Computed values

clean (110) surface of molybdenum, band of the antisymmetric deformation of CH3 bonded to C (2 modes per cell) at the reacting site after the step Pt(MeCp)Me3 → Pt(MeCp)Me2* + Me*, cell covering 1.1 square nanometres by r2SCAN+rVV10 (remark: such values missed their lab check in r2SCAN+rVV10; other bonds also changed, which the equation doesn't show; the product may have lower forms) -> min. harmonic freq. in the band 1456 cm-1, harmonic vibrational frequency of the band's highest mode 1467 cm-1
AlN (000-1) surface, 2×2, Al adatoms, otherwise adsorbate-free, reaction Al(CH3)3(g) → Al(CH3)2* + CH3* (dissociative adsorption; Al(CH3)2 goes to the N rest atom and CH3 to the Al adatom) at an adatom and the nearest rest atom (bare Al and bare N), cell cross-section 1.00 nm² parallel to the surface by r2SCAN+rVV10 -> transition-state Bader charge of the reacting N atom -2.51 e, transition-state Bader charge of the reacting C atom -0.99 e
beta-Ga2O3 (space group C2/m), Hf on Ga's site next to interstitial O, charge 0, spin 1/2, on the Ga site with 6 O at a mean 2.00 Å, about C1 symmetry, nucleus: Ga with 5 O at 1.86 to 2.00 Å, 2.0 Å from the atom with the most spin by r2SCAN on HSE06 geometries (remark: this charge is never the stable one; the isotropic part lacks core polarization; in a test radical the isotropic part was over 25% off the all-electron value) -> A_iso(⁶⁹Ga) -85.0 MHz, ⁶⁹Ga anisotropic hyperfine parameter b (A∥ = a + 2b) -1.99 MHz
reaction 2 Ni(PF3)4(g) + 3/2 [AlCl3]2(g) + 9/2 H2(g) → Ni2Al3(s) + 8 PF3(g) + 9 HCl(g) by r2SCAN+rVV10//rev-vdW-DF2 (remark: this method missed its lab check, putting depositions too far uphill) -> electronic energy of reaction 13.67 eV, ΔrG at 200 °C, pi = 1 bar for every gas 6.42 eV, ΔrG at 300 °C, pi = 1 bar for every gas 5.02 eV, ΔrG at 400 °C, pi = 1 bar for every gas 3.66 eV
gaseous YH(NEtMe)2, name: bis(ethylmethylamido)hydridoyttrium by ωB97M-V without VV10//ωB97X-D3(BJ) -> μ 2.05 D
HfAl2O5 glass, one N2 molecule, diffusion bottleneck in a single cell, its center 1.89 Å from the closest atom of the guest-free glass, closest contact d(N–O) = 2.03 Å by r2SCAN+rVV10 (remark: not checked against measurements; a learned potential made the glass; for the intact gas, which may also react with the glass; the gas reacts beyond the saddle; the gas is partly an ion, which semilocal DFT favours; a lower path may be missing) -> permeation barrier (highest point on the lowest-barrier path through the glass, relative to the free gas) 5.42 eV, overall diffusion barrier along the optimal minimum-energy path (MEP) through the glass, referenced to the lowest-energy site 4.77 eV, zero-point contribution to the permeation barrier 0.10 eV
amorphous oxide of Ga and Zn in the atomic ratio 5:1, Ga atom (bonded to 4 O at 1.81 to 1.88 Å) (the 3rd highest in coupling of 4 such), defect-free quenched configuration #6 by LAK on r2SCAN geometries (remark: such values missed their lab check; a learned potential made the glass) -> ⁷¹Ga C_Q 13.3 MHz
BN (boron nitride) (space group F-43m, #216), cleavage along the (111) plane, cleavage between adjacent B and N planes spaced 1.56 Å apart by r²SCAN (remark: may depend on the slab's thickness) -> energy per unit area to pull the two halves far apart without relaxation 13.168 J/m^2